Calculated properties

| formula | system | functional | remark | infrared band strength per cell for out-of-plane polarisation [km/mol] |
|---|---|---|---|---|
| α-cristobalite SiO₂(101) surface with 4.9 single silanol groups per nm² | band of the O-H stretch of OH bonded to Hf (the highest in wavenumber of 3 such; one mode per cell) at the reacting site before the step Hf-O-H* + Zr(NMe2)4 → Hf-O-Zr(NMe2)3* + HNMe2 (earlier: HfCl4 binds at O-H and loses Cl as HCl, then H2O replaces the grafted group's Cl with OH, releasing HCl (three times)), 1.6 nm² cell | rev-vdW-DF2 | not checked against measurements | 100 |